First-principles data

* Rb2Sn2O3 [I213]: r2SCAN+rVV10 net magnetic moment 0.00 μB per atom
* BaZrF6 [Cmme]: DFT (PBE) net magnetic moment 0.00 μB per atom
* SrCu2ThTe4 [P-3m1, no. 164]: HSEsol net magnetic moment 0.00 μB per atom
* TlPdSb2O8 [P-1, no. 2]: r2SCAN meta-GGA net magnetic moment 0.00 μB per atom
* Li3VS4 [P-43m, no. 215]: r2SCAN meta-GGA net magnetic moment 0.00 μB per atom
* Y2CoCrO6 [P21/c]: r2SCAN meta-GGA net magnetic moment 0.30 μB per atom
* AcCl2F [P63/mmc, no. 194]: r2SCAN+rVV10 net magnetic moment 0.00 μB per atom
* CsRb2AuF4 [P-3m1, no. 164]: r2SCAN meta-GGA net magnetic moment 0.00 μB per atom